{"formula": "monoclinic O9 V2 Zn4", "sg": "P2₁", "xc": "r2SCAN shifted to the HSE06 gap", "index of refraction at 589 nm along a principal axis tilted 20° from a": 2.09, "n (E ∥ b, λ = 589 nm)": 2.12, "principal index of refraction at λ = 589 nm with vibration direction 47° from c": 2.15}
{"formula": "orthorhombic K1 Mn1 N2", "sg": "Cmce", "xc": "DFT-r2SCAN", "magnetization M [μB/atom]": 0.00}
{"formula": "Na2PbRh2O6", "sg": "C2/m", "xc": "DFT-r2SCAN", "enthalpy of formation [eV per atom]": -1.27}
{"formula": "Li4Bi2O5", "sg": "P-1", "xc": "r2SCAN shifted to the HSE06 gap", "index of refraction at 589 nm along a principal axis tilted 16° from a": 2.14, "principal index of refraction at λ = 589 nm with vibration direction 29° from c": 2.18, "refractive index at 589 nm in a direction 9° from the b axis": 2.27}
{"formula": "cubic Cu3 Sb4 Sc3", "sg": "I4̄3d", "xc": "DFT-r2SCAN", "Vzz(Sc) [×10²¹ V/m²]": 1.68, "η of the EFG at Sc": 0.00, "Sc NQCC (absolute value) [MHz]": 8.92, "highest nuclear quadrupole resonance frequency of scandium [MHz]": 1.91, "Vzz(Cu) [×10²¹ V/m²]": 0.92, "η of the EFG at Cu": 0.00}
{"formula": "trigonal Ba6 Br2 Cl1 P3", "sg": "P3̄m1", "xc": "r2SCAN+rVV10 shifted to the HSE06 gap", "n(0)": 2.31, "high-frequency dielectric constant ε∞": 5.34, "n(589 nm)": 2.67, "long-wavelength birefringence": 0.020, "birefringence at 589 nm": 0.049, "lowest photon energy with direct absorption coefficient α_dir ≥ 1 μm⁻¹ [eV]": 1.88}
{"formula": "orthorhombic Mg14 O16 V1 Zn1", "sg": "Pmmm", "xc": "DFT-r2SCAN", "magnetic ordering temperature in the mean-field approximation [K]": 198, "paramagnetic Curie temperature θp [K]": -196, "spin-wave bandwidth [meV]": 35, "maximum magnon velocity v_max [km s⁻¹]": 22}
{"formula": "Rb4LiPa3Te8", "sg": "R-3m", "xc": "r2SCAN+rVV10", "N(EF) with SOC [per eV per atom]": 0.57}
{"formula": "monoclinic C₁₀H₁₆Cl₄Se", "sg": "C2/c", "xc": "r2SCAN+rVV10", "computed minimum direct energy gap [eV]": 3.88}
{"formula": "monoclinic SmCH", "sg": "C2/m", "xc": "DFT-r2SCAN", "remark": "4f levels left out", "computed band gap Eg [eV]": 0.00}
{"formula": "orthorhombic Ge2 Si2 Ti5", "sg": "Cmce", "xc": "DFT-r2SCAN", "product of resistivity and electron mean free path along the least favourable axis [×10⁻¹⁶ Ω m²]": 23.8, "transport spin polarization Pt [%]": 0.0}
{"formula": "rhombohedral As2 Ca1 Ce1", "sg": "R3̄m", "xc": "r2SCAN+rVV10", "energy above hull (E_hull) [meV per atom]": 0.0, "energy of cohesion [eV per atom]": 4.68, "mass density [g cm⁻³]": 5.22}
{"formula": "monoclinic Fe1 O6 Pb1 Te2", "sg": "C2/c", "xc": "r2SCAN+U+rVV10", "per-atom electron population of the occupied Pb(6s) states": 1.9, "band center ε_6s − E_VBM of occupied Pb states [eV]": -6.28, "per-atom electron population of the occupied Pb(6p) states": 0.9, "band center ε_6p − E_VBM of occupied Pb states [eV]": -4.32, "per-atom electron population of the occupied Fe(3d) states": 6.1, "band center ε_3d − E_VBM of occupied Fe states [eV]": -3.43}
{"formula": "rhombohedral Al5 Ba6 N1", "sg": "R3̄c", "xc": "DFT-r2SCAN", "⟨V_Bader⟩(Ba) [Å3]": 32.5, "⟨V_Bader⟩(Al) [Å3]": 37.4, "⟨V_Bader⟩(N) [Å3]": 20.0}
{"formula": "monoclinic C₁₈H₆Br₂N₂O₂", "sg": "P2₁/c", "xc": "r2SCAN+rVV10", "electron effective mass [mₑ]": 4.40}
{"formula": "tetragonal Co1 Fe2 N1 Rh1", "sg": "P4/mmm", "xc": "DFT-r2SCAN", "shear elastic modulus [GPa]": 98.2, "Young's modulus [GPa]": 256, "Poisson ratio": 0.30, "mass density [g cm⁻³]": 8.59, "bulk modulus (K) [GPa]": 217, "universal anisotropy": 0.21}